Formula  Space group  Method  Highest longitudinal-optic (LO) polar mode frequency [cm-1]
InAl2As3  Cc  r2SCAN and r2SCAN+rVV10  384
Cu2MgSiSe4  I-42m, #121  r2SCAN meta-GGA  431